DFT results

CdI2-type HfS2, Rh substituting for Hf by r2SCAN+rVV10 → nearest-neighbour Rh–S distance, charge state -1 2.45 Å, Δr(Rh) from the lattice site, q = -1 0.00 Å